Task: estimate the G0W0@ωB97X-D3(BJ)//ωB97X-D3(BJ) result for gaseous WCl5(OEt) (name: pentachloro(ethoxo)tungsten) (remark: not checked against measurements).
Answer: binding energy of occupied level 7 (counted from the highest, with levels of like energy grouped) 13.6 eV, binding energy of occupied level 8 (counted from the highest, with levels of like energy grouped) 14.0 eV, binding energy of occupied level 9 (counted from the highest, with levels of like energy grouped) 14.1 eV, binding energy of occupied level 10 (counted from the highest, with levels of like energy grouped) 14.5 eV, binding energy of occupied level 11 (counted from the highest, with levels of like energy grouped) 14.7 eV and binding energy of occupied level 12 (counted from the highest, with levels of like energy grouped) 14.8 eV

Task: estimate the G0W0@ωB97X-D3(BJ)//ωB97X-D3(BJ) result for gaseous Mo(iPrCp)H (name: hydrido(isopropylcyclopentadienyl)molybdenum) (remark: not checked against measurements; a ground state's spin is unsure).
Answer: binding energy of occupied level 7 (counted from the highest, with levels of like energy grouped) 9.7 eV, binding energy of occupied level 8 (counted from the highest, with levels of like energy grouped) 9.8 eV, binding energy of occupied level 9 (counted from the highest, with levels of like energy grouped) 10.0 eV, binding energy of occupied level 10 (counted from the highest, with levels of like energy grouped) 12.1 eV, binding energy of occupied level 11 (counted from the highest, with levels of like energy grouped) 12.2 eV and binding energy of occupied level 12 (counted from the highest, with levels of like energy grouped) 12.5 eV

Q: What does G0W0@ωB97X-D3(BJ)//ωB97X-D3(BJ) give for gaseous Hf(NMe2)3(OSiH3) (name: tris(dimethylamido)(siloxo)hafnium) (remark: not checked against measurements)?
A: The binding energy of occupied level 7 (counted from the highest, with levels of like energy grouped) is 13.9 eV, the binding energy of occupied level 8 (counted from the highest, with levels of like energy grouped) is 15.0 eV, the binding energy of occupied level 9 (counted from the highest, with levels of like energy grouped) is 15.4 eV, the binding energy of occupied level 10 (counted from the highest, with levels of like energy grouped) is 15.9 eV, the binding energy of occupied level 11 (counted from the highest, with levels of like energy grouped) is 17.6 eV and the binding energy of occupied level 12 (counted from the highest, with levels of like energy grouped) is 19.8 eV.

Task: estimate the G0W0@ωB97X-D3(BJ)//ωB97X-D3(BJ) result for gaseous SiH3(Me-amd) (name: (N,N'-dimethylacetamidinato)silane).
Answer: binding energy of occupied level 7 (counted from the highest, with levels of like energy grouped) 13.7 eV, binding energy of occupied level 8 (counted from the highest, with levels of like energy grouped) 14.2 eV, binding energy of occupied level 9 (counted from the highest, with levels of like energy grouped) 14.6 eV, binding energy of occupied level 10 (counted from the highest, with levels of like energy grouped) 14.9 eV, binding energy of occupied level 11 (counted from the highest, with levels of like energy grouped) 15.9 eV and binding energy of occupied level 12 (counted from the highest, with levels of like energy grouped) 16.4 eV